Simulation summary

Compound & Symmetry & System & Functional & Lowest zone-center optical phonon frequency (negative if imaginary) [cm-1] \\
\hline
lead monoxide & No. 62 & - & r2SCAN+rVV10 & 16.45 \\
In3GaSbAs3 & Amm2 & +1.2% biaxial strain in the (100) plane & DFT (r2SCAN) & 44.48 \\